Computed values

formula & symmetry & system & expt. & theory & result \\
\hline
PdAg$_{2}$Se & No. 63 & - & - & DFT (r2SCAN) & enthalpy of formation -0.16 eV/atom \\
CuZr$_{2}$N$_{2}$Se$_{2}$ & No. 10 & - & - & DFT-PBEsol & calculated E$_{gap}$ 0.00 eV \\
PbO (plumbous oxide) & No. 26 & - & PbO (phase not stated): band gap 1.9 eV (298 K) & G0W0 with spin-orbit coupling & calculated E$_{gap}$ 2.73 eV \\
LiB11C3 & Ima2 & - & - & DFT (r2SCAN) & enthalpy of formation -0.18 eV/atom \\
SiCl$_{2}$ (silicon(II) chloride) & No. 62 & - & - & r2SCAN+rVV10 & modulus of elasticity in shear 7 GPa; Young's modulus E 18 GPa \\
Co$_{5}$Al$_{3}$ & No. 65 & - & - & DFT (r2SCAN) & mass per unit volume 6.83 g/cm³; decomposition energy (negative if stable) 26 meV per atom; E$_{coh}$ per atom 4.68 eV/atom; N(E$_{F}$) 0.21 per eV per atom \\
B$_{11}$C$_{12}$N$_{9}$ & No. 42 & neutral nitrogen vacancy defect, under nitrogen-rich conditions & - & DFT (r2SCAN) & E$_{form}$ 6.37 eV \\
beta-brass (CuZn) & No. 221 & (110) surface & - & the study of adsorption in HSE06 (starting from r2SCAN's structures) & HSE06 ΔE$_{ads}$(H) -0.16 eV; E$_{ads}$ of CO (HSE06) -0.40 eV; HSE06 adsorption energy of H relative to that of CO 0.24 eV \\
PbBi$_{2}$O$_{4}$ & No. 27 & - & - & optB86b-vdW & mass per unit volume 8.99 g/cm³; decomposition energy (negative if stable) 30 meV per atom \\
ScCuSi & No. 62 & - & - & DFT (r2SCAN) & modulus of elasticity in shear 68 GPa; Young's modulus E 172 GPa \\
rutile titanium(IV) oxide (100) & No. 136 & on: cation & - & r2SCAN+U & E$_{ad}$ of H$_{2}$O on a metal(loid) cation -1.21 eV; E$_{ad}$ of NH$_{3}$ on a metal(loid) cation -1.33 eV; relative energy of adsorption ΔE$_{ad}$(H$_{2}$O) − ΔE$_{ad}$(NH$_{3}$) at a surface metal or metalloid ion 0.12 eV \\
MgSiF$_{6}$ (magnesium fluosilicate) & No. 148 & (01$\bar{1}$2) surface & - & DFT (r2SCAN) & surface energy γ 0.51 J/m2 \\